Simulation summary

According to HSE06, the magnesium zirconium sulfide MgZrS₂ in P6₃/mmc, #194 has a theoretical E_gap of 0.8 eV.